Calculated properties

At the GGA-PBEsol level, orthorhombic Ba₄OZn (space group #63) shows a cell volume per atom of 42 Å³ per atom. At the GGA-PBEsol level, cubic Ba₄O₃S (space group #215) shows a Voigt–Reuss–Hill shear modulus of 5.44 GPa, a Hill Young's modulus EH of 15.71 GPa, a highest Γ-point phonon frequency of the simulation cell of 350.9 cm-1, an energy of mixing ΔE_mix (reference states: BaO and BaS, both in space group F-43m) of 44.58 meV/atom, a Poisson's ratio (Hill) of 0.444 and a speed of sound (longitudinal, polycrystalline) of 3.453 km/s. At the GGA-PBEsol level, a Sn-on-Si substitution (Sn_Si) (next to 2 Co, 2 Ni and 6 Si) in tetragonal Co₂Ni₂RuSi₁₀ (space group #139) (dopant: Sn, 10%) shows a density of states within about 0.4 eV of the Fermi energy of 0.317 states/eV per atom. At the GGA-PBEsol level, orthorhombic Fe₈Ge₃SiZr₂ (space group #38) shows a formation energy per atom of -0.4 eV/atom. At the rev-vdW-DF2 level, an Al-on-Cd substitution (Al_Cd) (next to 1 S and 3 Te) in trigonal CdS₃TeZn₃ (space group #156) (site fraction 1/6) shows a calculated energy separation between the highest filled and lowest empty states of 0.000 eV. At the OFR2 level, the neutral Pt vacancy (V_Pt) (4-fold site) in tetragonal As₄La₂MnPt₃ (space group #115) (30-atom host supercell, chemical potentials taken from the elemental phases) (remark: not the ground state; doubtful: it includes the strain energy of another functional's geometry) shows an E_form of 1.1 eV. At the SevenNet-l3i5 (machine-learned potential) level, a H-on-O substitution (H_O) (site 3 of 4) in beta-strontium orthosilicate (site fraction 1/16) shows a substitution energy of 5.5 eV. At the optB88-vdW level, CaPdAs2 (space group Cmcm) (remark: doubtful: it includes the strain energy of another functional's geometry) shows a formation energy per atom of -0.7 eV/atom. According to PBEsol+SOC, orthorhombic B₄Fe₂MnW₃ (space group #38) has a calculated E_gap of 0.0 eV. At the PBEsol+DMFT level, MnFe6Ge6 (space group P6/mmm) shows a highest long-lived on-site d-electron moment in the paramagnetic (PM) phase of 3.471 μB and a maximum instantaneous local moment of a d shell of 3.628 μB. At the GGA-PBEsol level, a (101) slab of tetragonal Br₄Cl₂NiRb₂ (space group #139) (17.3 Å slab) shows an electron affinity of 5.9 eV. At the PBEsol+DMFT level, V2P (space group Pnma) shows a highest long-lived on-site d-electron moment in the paramagnetic (PM) phase of 0.223 μB and a maximum instantaneous local moment of a d shell of 1.870 μB.